DFT results

When S substituting for P (site 2 of 2) in La4P3F [Cmmm] (1 in 12) is calculated with PBEsol, the ΔE_sub is -1.34 eV.
We ran HSE06 on Sb substituting for Cd (site 2 of 2) in Cd3HgTe4 [I-42m] (1 in 15) (remark: doubtful) and found that its ΔE_sub is 2.75 eV.